Calculated properties

Ni_Pd (next to 4 Au, 7 Pd and 1 W) in Au1 Pd4 W1 (#47) (1 in every 24 substituted) was studied in DFT-r2SCAN, where its density of states within about 0.4 eV of the Fermi level equals 0.568 states/eV per atom.